{"compound": "AcPdIn", "space_group": "P6̄2m", "method": "PBEsol", "bulk modulus [GPa]": 76}
{"compound": "K₂NaTlCa₄Re₄O₂₀", "space_group": "Pmma", "method": "r²SCAN", "formation energy [eV per atom]": -2.27}
{"compound": "Mo₂Te₃", "space_group": "C2/m", "method": "r²SCAN+rVV10", "volume [Å³ per atom]": 25.1}
{"compound": "Ag₈Ru₈O₂₇", "space_group": "R3m", "method": "r²SCAN", "formation energy [eV per atom]": -0.72}
{"compound": "ReGe₂", "space_group": "I4/mmm", "method": "r²SCAN", "net magnetic moment [μB per atom]": 0.00}
{"compound": "TlHf₂AsSe₂", "space_group": "P3̄m1", "method": "r²SCAN+rVV10", "net magnetic moment [μB per atom]": 0.00}
{"compound": "Hf₂Ta₆C₇", "space_group": "P4₃32", "system": "dilute solid solution of copper", "method": "r²SCAN", "heat of solution of Cu [eV]": 2.98, "heat of solution of Cu at saturation [eV]": 2.98, "change of volume by one atom of Cu [Å³]": 8.5, "excess of the heat at saturation over that from the element [eV]": 0.00}
{"compound": "CsZr₁₈Si₁₈Te₁₈", "space_group": "I4/mmm", "method": "r²SCAN+rVV10", "shear modulus [GPa]": 20, "Young's modulus [GPa]": 46}